We ran DFT (PBE) on the (010) surface of Ni2GeSi (P21/m) (6.8 Å film) and found that its work function Φ is 4.68 eV.

We ran SCAN on the (001) facet of SC16 GaAs (#205) (10.6 Å thick film) and found that its ionization potential is 5.00 eV. In experiments on GaAs (F-43m), the ionisation energy is 5.25 eV ((001) face, c(4x4) reconstruction, work function plus Fermi level position 0.4 eV).

When the (100) facet of TiMoN (#119) (4.2 Å thick film) is calculated with DFT (PBE), the surface formation energy is 1.72 J m-2.

When boron incorporated on the silicon sublattice (B_Si) (site 2 of 2) in HfZrSi₂O₈ (#119) (dopant: B, 25%) is calculated with DFT (PBE), the unit-cell edge length a is 6.622 Å, the unit cell dimension c is 5.920 Å, the average distance from the dopant site to its 4 nearest neighbors is 1.494 Å and the change in average atomic volume is -2.427 %.

We ran rSCAN on a (001) thin film of RbBr (about 10 Å thick, with potassium in place of the outermost rubidium) and found that its ionization potential is 6.37 eV.

When F substituting for O (site 2 of 3) in Pb2ZrTiO6 (I4mm) (1 in 18) is calculated with DFT (PBEsol), the unit-cell edge length a is 5.701 Å, the unit cell dimension c is 8.281 Å, the average distance from the dopant site to its 2 nearest neighbors is 2.224 Å and the change in average atomic volume is 0.930 %.

When the (010) facet of TiNbO₄ (#65) (6.8 Å thick film) is calculated with DFT (PBEsol), the DOS near EF (about ±0.2 eV) is 0.664 states/eV per atom.

When Cu2ZnSnS4 (I-4) is calculated with optB88-vdW, the calculated largest energy gap near the Fermi level is 0.505 eV and the calculated occupied-unoccupied gap is 0.065 eV.